HSE12s run on LaNiCuGa (11-20) [R3m], 8.4-Å-thick slab finished: work function = 3.53 eV